First-principles data

r2SCAN+rVV10 run on β-Ga2Se3 in Cc finished: density = 5.07 g/cm³, energy above competing phases = -24 meV/atom, cohesive energy = 3.51 eV/atom [observed: Ga2Se3 (phase not stated): cohesive energy = 3.37 eV per atom (heats of formation)]